crystal, space group, case, method, theoretical band gap Eg [eV]
Ba2SrCa, P4mm, -, optB88-vdW, 0.0
Ti2Ni3, C2/m, fixed Ti2Pt3 cell, r2SCAN+rVV10, 0.0
Cs2SrMg2S4, C2/m, +1.6% biaxial strain in the (001) plane, DD-PBE0, 4.5
Sr2Ni2Si5Ge, Amm2, pressure: 6 GPa, optB88-vdW, 0.0